Within ωB97X-D3(BJ), the homogeneous gas reaction in which RuF5 and BH3 swap ligands to yield RuHF4 and BH2F is found to have a Ru-H distance (new bond, first product) of 1.55 Å, a Ru–H Mayer bond order in the first product (new bond) of 0.93, a Hirshfeld charge of Ru in the first product of 0.88 e, a new B–F bond length in the second product of 1.32 Å, a Mayer bond order of the new B-F bond in the second product of 1.21 and a charge on the boron centre in the second product by Hirshfeld partitioning of 0.26 e. Within ωB97X-D3(BJ), gaseous RuH2Cl⁻ (triplet, anion of: chlorodihydridoruthenium) is found to have a center-to-ligand Ru-H separation of 1.608 Å, a distance between Ru and Cl of 2.382 Å, a minimum Cl-Ru-H angle of 142 degrees, a widest Cl–Ru–H angle of 143 degrees and a H–Ru–H interatomic angle of 74 degrees. Within ωB97X-D3(BJ), the gas-phase reaction Ru(EtCp)2 + SiH(NH2)3 → RuH(EtCp) + Si(NH2)3(cyclo[C(CH2CH3)CHCHCHCH]) (second reactant: a molecular model of a hydride on nitride; surface modeled: silicon nitride) is found to have a Ru-H distance (new bond, first product) of 1.66 Å, a Ru–H Mayer bond order in the first product (new bond) of 0.91, a Hirshfeld charge of Ru in the first product of 0.29 e, a new Si–C bond length in the second product of 1.92 Å, a Mayer bond order of the new Si-C bond in the second product of 0.85 and a charge on the silicon centre in the second product by Hirshfeld partitioning of 0.45 e.